Calculated properties

## Ca3Se2Te (No. 164)
HSE06 hybrid DFT results
lowest ω_opt(Γ) (< 0 if imaginary): 81.18 1/cm

## Ta4CP2N (No. 164), in the V4CP2N lattice
r²SCAN+SOC results
density of states within about 0.2 eV of the Fermi energy: 0.366 states/eV per atom

## RbGaAsH (P3m1)
DFT (PBEsol) results
lowest ω_opt(Γ) (< 0 if imaginary): 77.67 1/cm

## Au2ZnGeS4 (No. 121)
SG4 results
lowest ω_opt(Γ) (< 0 if imaginary): -43.62 1/cm